Compound	Space group	Case	Functional	Remark	Result	measured
Ag2InBi3	Amm2	+1% biaxial strain in the (001) plane	MGGAC	-	density of states within about 0.2 eV of the Fermi energy 0.403 states/eV per atom	-
V₁₁Fe	Immm, #71	-	DFT (PBEsol)	-	compression modulus 207 GPa	-
ZrTi2PtSi4	Pm	+1.6% biaxial strain in the (001) plane	r2SCAN meta-GGA	-	volume per atom 16 Å3/atom	-
Ca₄CdSn₂	R3̄m, #166	-	r2SCAN meta-GGA	-	density of states within about 0.2 eV of the Fermi energy 0.164 states/eV per atom	-
PbHfS₃	R3̄, #148	-	HSE06 hybrid DFT	-	computed band gap Eg 1.8 eV	-
CaMgNiGa₂	P4/mmm, #123	at 1.5 GPa	PET-MAD-S 1.6 (machine-learned potential)	-	volume per atom 19 Å3/atom	-
Ir₂Ni	P3̄m1, #164	-0.75% biaxial strain in the (11-20) plane	r2SCAN+rVV10	-	density of states within about 0.2 eV of the Fermi energy 1.132 states/eV per atom; average Fermi velocity 4.428 10⁵ m/s; strain energy Es 3.134 meV/atom; average in-plane stress (σxx + σyy)/2 (tensile > 0) -5.194 GPa	-
CoNiZnO4	Imma	at 5 GPa	DFT (PBEsol)	-	total magnetic moment per atom 0.1 μB/atom	-
BaScPd₂Sb₂	P3̄m1, #164	-	MACE-MPA-0 (machine-learned potential)	-	stiffness matrix element C44 29.25 GPa; Poisson's ratio (Hill) 0.304; longitudinal acoustic velocity (polycrystalline average) 3.629 km s⁻¹; S-wave velocity of the polycrystalline material 1.925 km s⁻¹; θD from elastic constants 218.8 K	-
W₂IrPtNi₂	P4mm, #99	-	RPA@PBEsol	doubtful: it includes the strain energy of another functional's geometry	E_form 0.0 eV per atom	-
Co₃Ni₂Cu	P4mm, #99	-	PET-OMat-S (machine-learned potential)	-	isotropic shear modulus μ (Hill approximation) 84.73 GPa; E_Hill 219.7 GPa; stiffness matrix element C11 325.7 GPa; stiffness matrix element C12 74.54 GPa; stiffness matrix element C13 145.8 GPa; stiffness matrix element C33 237.0 GPa	-
MgZnPbMnO6	R3	-	r2SCAN+rVV10	doubtful	direction-averaged hole mass mh (harmonic mean) 2.273 m0	-
HfMoSnS₆	Cm, #8	-	r2SCAN+D3(BJ)	-	density of states within about 0.2 eV of the Fermi energy 0.358 states/eV per atom	-
B20 MnSi	P2₁3, #198	-	DFT-LDA	-	computed band gap Eg 0.0 eV	band gap 0 eV (a metal, no gap)
Mg₂CdY₃Cu₃	Amm2, #38	-0.75% biaxial strain in the (001) plane	DFT-LDA	-	density of states within about 0.2 eV of the Fermi energy 0.812 states/eV per atom	-
RhCo₃	P6̄m2, #187	-	r2SCAN meta-GGA	-	volume per atom 12 Å3/atom	-
Co2NiCu2Al5	Cm	-	r2SCAN meta-GGA	-	volume per atom 13 Å3/atom	-
VAu	Pm3̄m, #221	-	DFT-LDA	-	total magnetic moment per atom 0.9 μB/atom	-
Ga₅N₃P₂	R3m, #160	-	SevenNet-l3i5 (machine-learned potential)	without LO-TO splitting	highest Γ-point phonon frequency 578 cm⁻¹	-
CaTiGe₂O₇	C2, #5	-1% biaxial strain in the (001) plane	rigid-ion Morse (force field)	-	volume per atom 13 Å3/atom	-
Ba₃CaTe₂Se₂	Ima2, #46	-	DFT-LDA	doubtful: it includes the strain energy of another functional's geometry	E_form -1.9 eV per atom	-
Al₈N₄AsP₃	Cm, #8	+2.25% uniaxial strain along [010], other dimensions held	r2SCAN meta-GGA	-	strain energy Es 5.211 meV/atom; longitudinal stress in uniaxial tension (+) or compression (−) 4.946 GPa	-
PbTiGeO₅	C2/c, #15	-	LDA+U	-	computed direct band gap 2.287 eV	-
Nb2MoO8	Cmm2	at 5 GPa	HSE06 hybrid DFT	-	computed band gap Eg 2.5 eV	-